Calculations on ScIn₃S₆ (space group R3̄, No. 148) with revTPSS (remark: doubtful: it includes the strain energy of another functional's geometry) yield a total energy with respect to the R3-ordered phase of -8.727 meV atom⁻¹. Calculations on HfZrSnSe₆ (space group R3̄, No. 148) (R3̄ ordered phase, 0% dissimilar pairs) with HSE06+D3 yield a total energy with respect to the R3-ordered phase of -18.74 meV atom⁻¹. With PBEsol0, we obtain for Li₂SiWO₆ (space group R3̄, No. 148) (R3̄ ordered phase, 0% dissimilar pairs) (remark: doubtful: it includes the strain energy of another functional's geometry) a total energy with respect to the R3-ordered phase of 197.4 meV atom⁻¹. Calculations on As₃SeS₂Cl₃ (space group P1, No. 1) (P1 ordered phase, 53% dissimilar pairs) with PET-OMat-S (machine-learned potential) (remark: doubtful: it includes the strain energy of another functional's geometry) yield a total energy with respect to the R3-ordered phase of -7.581 meV atom⁻¹. With BEEF-vdW, we obtain for SiGeSb₂Se₆ (space group R3̄, No. 148) (R3̄ ordered phase, 100% dissimilar pairs) a total energy with respect to the R3-ordered phase of 0.125 meV atom⁻¹.